Simulation summary

At the DFT (PBEsol) level, Cr$_2$NbTe$_6$ (P$\bar{3}$1m) (remark: not the ground state) shows a net magnetic moment μ of 0.5 μ_B/atom.

According to DFT (LDA), ordered Hf$_{0.25}$Zr$_{0.75}$Co (Pmmm) (remark: doubtful) has a net magnetic moment μ of 0.0 μ_B/atom.